First-principles data

With transition-state theory on rev-vdW-DF2//r²SCAN+rVV10, we obtain for the reaction (O)2SiHCl* + H2O → (O)2SiH(OH)* + HCl (co-reactant's ligand exchange; following O-H* + SiHCl3 → O-SiHCl2* + HCl and then O-H* + O-SiHCl2* → (O)2SiHCl* + HCl; the grafted Si is bonded to two O of the surface) on amorphous SiO2 surface with 4.1 OH groups per square nanometer (calculated in a cell of 1.45 square nanometers) (remark: r2SCAN+rVV10 missed its lab check on barriers; one patch of a glass that a learned potential made; the saddle may be that of another motion) a log_10 r for barrier crossing from the gas phase (r in s⁻¹ per unoccupied site, p = 1 Torr, T = 100 °C) of -3.7, a log_10 r for barrier crossing from the gas phase (r in s⁻¹ per unoccupied site, p = 1 Torr, T = 200 °C) of -2.8, a log_10 r for barrier crossing from the gas phase (r in s⁻¹ per unoccupied site, p = 1 Torr, T = 300 °C) of -2.2, a log_10 r for barrier crossing from the gas phase (r in s⁻¹ per unoccupied site, p = 1 Torr, T = 400 °C) of -1.7, a log10(k_f/s⁻¹) at 100 °C starting from the adsorbed pre-reaction complex of -0.4 and a log10(k_f/s⁻¹) at 200 °C starting from the adsorbed pre-reaction complex of 1.8.
With transition-state theory on r²SCAN+rVV10, we obtain for the etch step (*Ge)3GeCl + HF(g) → (*Ge)2GeClF + *GeH (HF breaking the Ge-Ge back bond) on Ge(111) capped by a monolayer of H, one on each topmost Ge (simulation cell with a 1.25 nm² cross-section parallel to the surface) (remark: this method missed its lab check on barriers) a log10 of the pseudo-first-order rate constant in s⁻¹ per free site, from the gas at 1 Torr and 25 °C of -26.8, a log10 of the pseudo-first-order rate constant in s⁻¹ per free site, from the gas at 1 Torr and 250 °C of -14.1, a log10 of the pseudo-first-order rate constant in s⁻¹ per free site, from the gas at 1 Torr and 600 °C of -7.2, a log10 of the rate coefficient in s⁻¹ for crossing the activation barrier from the adsorbed state, 25 °C of -22.1, a log10 of the rate coefficient in s⁻¹ for crossing the activation barrier from the adsorbed state, 250 °C of -7.5 and a log10 of the rate coefficient in s⁻¹ for crossing the activation barrier from the adsorbed state, 600 °C of 0.3.
Calculations on the etch step (*Si)2(*SiCl)GeCl + HCl(g) → (*Si)(*SiCl)GeCl2 + *SiH (HCl breaking the Ge-Si back bond) on Si0.5Ge0.5(100)-(2×1), with one Cl on each dimer atom (at the Ge that starts bonded to Cl at 2.16, Si at 2.40, Si at 2.41 and Si at 2.46 Å, whose 2.41 Å bond breaks, 1.22 nm² cell) with transition-state theory on r²SCAN+rVV10 (remark: this method missed its lab check on barriers; a lower path may exist; one random arrangement of the alloy) yield a common logarithm of the rate in s⁻¹ per empty site for crossing the barrier from the gas at 1 Torr and 25 °C of -25.4, a common logarithm of the rate in s⁻¹ per empty site for crossing the barrier from the gas at 1 Torr and 250 °C of -13.2, a common logarithm of the rate in s⁻¹ per empty site for crossing the barrier from the gas at 1 Torr and 600 °C of -6.6, a log₁₀[k(25 °C)/s⁻¹] for reaction from the adsorbed complex of -19.2 and a log₁₀[k(250 °C)/s⁻¹] for reaction from the adsorbed complex of -6.2.